DFT results

PBEsol predicts that a (10-10) slab of InAg3 (with a thickness of about 8 Å) has an E_vac − EF of 4.31 eV.

LDA predicts that the (110) AlMn2Ta surface in #225 (6.3 Å thick) has an E_vac − EF of 4.96 eV.

PBEsol gives the (110) L10 FeNi surface in #123 (7.0 Å thick) an E_vac − EF of 4.75 eV.

r²SCAN gives chlorine incorporated on the sulfur sublattice (Cl_S) (next to 1 Nb and 2 W) in a sheet of W2NbS6 (1-in-30 replacement) (remark: doubtful) an E_vac − EF of 5.89 eV.